According to HSE06 hybrid DFT, Sc2ZrO (Cmmm) has a density of electronic states g(E) within roughly 0.2 eV on either side of the Fermi level of 0.653 states/eV per atom and a Fermi velocity averaged over the Fermi surface of 3.822 10⁵ m/s. According to rVV10, the Te_Se defect (next to 2 Ir and 1 Ni) in IrNiSe4 (C2/m) (site fraction 1/24) has a density of electronic states g(E) within roughly 0.4 eV on either side of the Fermi level of 0.522 states/eV per atom. According to HSE06 hybrid DFT, ordered In0.6Ga0.4P0.4As0.6 (Cm) has a mean atomic volume of 25 A^3/atom. According to HSE06 hybrid DFT, the (110) surface plane of RuZn4 (I4/m) (8.8 Å thick) has a calculated electronic band gap of 0.0 eV. At the DFT (PBEsol) level, the (10-10) surface plane of Mg3Ir2PdIn3 (P-62m) (19.9 Å thick) shows a work function φ of 4.2 eV. According to HSE06 hybrid DFT, the Br_Se defect in NaAg2TlSe2 (P-3m1) (site fraction 1/18) (remark: doubtful: it includes the strain energy of another functional's geometry) has an energy of substitution of 0.5 eV. At the PET-OMat-S (machine-learned potential) level, ZnCd5S2SeTe3 (Cm) shows a ΔHf of -0.5 eV atom⁻¹. According to HSE06 hybrid DFT, the (001) surface plane of ScIrAl2 (Cmcm) (10.5 Å thick) has a density of electronic states g(E) within roughly 0.2 eV on either side of the Fermi level of 0.405 states/eV per atom. According to SCAN0, RaAlSiH (P3m1) has a calculated electronic band gap of 2.0 eV. At the HSE06 hybrid DFT level, the (110) surface of IrCo2Al (P4/mmm) (7.4 Å film) shows a net magnetization of 1.1 μ_B/atom. At the PET-OMat-S (machine-learned potential) level, a neutral Sc vacancy in Sc2Rh5AlB2 (P4/mbm) (40-atom cell, from the pure elements) shows an E_form of 3.6 eV. At the DFT (PBEsol) level, ordered Mg0.8Zn0.2S0.2Te0.2Se0.6 (P1) shows an electron band mass of 0.17 m_0. At the DFT-LDA level, ordered PtS0.2SeTe0.8 (P3m1) shows a density of electronic states g(E) within roughly 0.4 eV on either side of the Fermi level of 0.338 states/eV per atom. According to rVV10, the neutral O_i defect in AsP (P3m1) (36-atom simulation cell) has a density of electronic states g(E) within roughly 0.4 eV on either side of the Fermi level of 0.199 states/eV per atom. At the r2SCAN meta-GGA level, Rh2Ag3AuZn6 (I4mm) shows a mean atomic volume of 15 A^3/atom. According to DFT (PBEsol), the (100) surface plane of YHOSe (P2_1/m) (10.3 Å thick) has a surface formation energy of 0.5 J/m^2. At the r2SCAN meta-GGA level, the (100) surface plane of Ti5Zn2Al (I4/mmm) (5.9 Å thick) shows a surface formation energy of 1.9 J/m^2. At the SevenNet-0+D3(BJ) (machine-learned potential) level, the Y_Nb defect in cation-ordered rock-salt Li3NbO4 (site fraction 1/4) shows an energy of substitution of 3.5 eV. According to optB88-vdW, Ca2Hg2Zn3S7 (Cm) (remark: doubtful: it includes the strain energy of another functional's geometry) has a ΔHf of -1.1 eV atom⁻¹. According to AM05, K substituting for Ba in Ba2Pd3Ga4Sn (C222) (1 in 6) has a density of electronic states g(E) within roughly 0.4 eV on either side of the Fermi level of 0.487 states/eV per atom. According to BEEF-vdW, the (100) surface plane of Ge3C (Imm2) (9.3 Å thick) has a density of electronic states g(E) within roughly 0.2 eV on either side of the Fermi level of 0.362 states/eV per atom. At the r2SCAN meta-GGA level, the neutral Nb_Hf defect (site 4 of 4) in Hf4NbCN4 (Cm) (30-atom simulation cell) shows a mean outward relaxation of the nearest neighbours around the defect of 0.048 Å and a max. displacement of host atoms of 0.070 Å. At the DFT (PBEsol) level, Mn2Ga2Ge (P-3m1) shows a density of electronic states g(E) within roughly 0.2 eV on either side of the Fermi level of 0.617 states/eV per atom, a spin polarization near EF of 32.82 % and a highest spin moment of any atom of 1.920 μ_B. At the r2SCAN meta-GGA level, the Ru_Fe defect in Ba3MgFe2O9 (P-3m1) (site fraction 1/6) shows a total spin magnetic moment of the cell of 0.000 μ_B and a highest spin moment of any atom of 2.388 μ_B. According to HSE03, the (001) surface plane of Ca2ScO3 (Immm) (9.9 Å thick) has a work function φ of 3.4 eV. According to HSE06 hybrid DFT, the (010) surface plane of Ba6PN2 (C2/m) (8.2 Å thick) (remark: doubtful: it includes the strain energy of another functional's geometry) has a surface formation energy of 0.2 J/m^2. According to r2SCAN+D3(BJ), Y2ScH3I6 (Cm) has a mean atomic volume of 26 A^3/atom. According to BEEF-vdW, the (11-20) surface plane of BaLaPd2Ga2 (P-3m1) (6.8 Å thick) has a work function φ of 3.2 eV. According to r2SCAN+SOC, the neutral Al_Au defect (site 2 of 3) in Ba4Au3Al (Pmm2) (32-atom simulation cell) has a density of electronic states g(E) within roughly 0.4 eV on either side of the Fermi level of 0.774 states/eV per atom. According to HSE06 hybrid DFT, InP (P6_3/mmc) has a calculated electronic band gap of 0.0 eV. In experiments on InP (phase not stated), the band gap is 1.34 eV (ion-implanted). At the MACE-MPA-0+D3(BJ) (machine-learned potential) level, the P_Se defect in ordered Mg0.25Cd0.25Zn0.5Se (I-42m) (site fraction 1/16) shows an energy of substitution of 1.5 eV. According to r2SCAN meta-GGA, the (110) surface of RhNiCuZn (F-43m) (10.2 Å film) (remark: doubtful: the cells may be in different spin or electronic states, so their differences needn't come from the stated change) has a surface formation energy of 1.9 J/m^2.